Rb₂S₂ (space group P6̄2m), valence-band holes
functional: r2SCAN + spin-orbit coupling
Seebeck coefficient at 600 K and a carrier concentration of 1e+18 cm⁻³: 822 μV K⁻¹
Seebeck coefficient at 600 K and a carrier concentration of 1e+19 cm⁻³: 624 μV K⁻¹
Seebeck coefficient at 600 K and a carrier concentration of 1e+20 cm⁻³: 426 μV K⁻¹
Seebeck coefficient at 600 K and a carrier concentration of 1e+21 cm⁻³: 231 μV K⁻¹

SD-Li₂PO₂N, electron transport
functional: r2SCAN + spin-orbit coupling
Seebeck coefficient at 900 K and a carrier concentration of 1e+18 cm⁻³: -572 μV K⁻¹
Seebeck coefficient at 900 K and a carrier concentration of 1e+19 cm⁻³: -375 μV K⁻¹
Seebeck coefficient at 900 K and a carrier concentration of 1e+20 cm⁻³: -190 μV K⁻¹
Seebeck coefficient at 900 K and a carrier concentration of 1e+21 cm⁻³: -90 μV K⁻¹

SrCuScS₃ (space group Cmcm), valence-band holes
functional: r2SCAN + spin-orbit coupling
remark: The undoped crystal's own electrons and holes change the coefficient by 10 μV/K or more up to 10¹⁸ per cm³ at 900 K, and the second set's often at heavier doping and lower temperature too. Those values hang on the gap, and on giving electrons and holes the same relaxation time. r2SCAN usually makes a gap too narrow. HSE06 gives these bands a gap of 1.88 eV
peak τ-scaled power factor σS²/τ at 300 K under the constraint abs(S) ≥ 100 μV K⁻¹: 7.1 ×10¹⁰ W/(m K² s)

CuMoO₄-III (space group P1̄)
functional: hybrid DFT (HSE06)
electronic contribution to the dielectric constant: 5.26
refractive index (RI): 2.29
optical birefringence: 0.283
sub-bandgap reflectance: 0.154
α_e: 9.35 Å³ per formula unit

KYSiS₄ (space group P2₁)
functional: DFT (r2SCAN)
rms displacement of K along the a axis at 298 K: 0.186 angstrom
root-mean-square displacement of potassium atoms along b at 298 K: 0.185 angstrom
u_rms,∥c(K, 298 K): 0.135 angstrom
rms displacement of Y along the a axis at 298 K: 0.095 angstrom
root-mean-square displacement of yttrium atoms along b at 298 K: 0.106 angstrom
u_rms,∥c(Y, 298 K): 0.111 angstrom

3R-ZrCl₂
functional: r2SCAN and r2SCAN+rVV10
refractive index for light polarized perpendicular to the c axis: 3.379
refractive index for light polarized along the c axis: 1.929

AgIn₃P₂Se₂ (space group P4̄m2), at 300 kelvin
functional: r2SCAN+rVV10
median velocity of phonons carrying heat along the worst-conducting direction: 1.7 km/s
median relaxation time of heat-carrying phonons along the lowest-κ direction: 7.5 ps

NaGdO₂ (space group I4₁/amd)
functional: DFT (r2SCAN)
u_rms,∥c(Na, 298 K): 0.206 angstrom
square root of the mean-square displacement (MSD) of Na along an axis normal to c at 298 K: 0.084 angstrom
u_rms,∥c(Gd, 298 K): 0.069 angstrom
square root of the mean-square displacement (MSD) of Gd along an axis normal to c at 298 K: 0.068 angstrom
u_rms,∥c(O, 298 K): 0.090 angstrom
square root of the mean-square displacement (MSD) of O along an axis normal to c at 298 K: 0.079 angstrom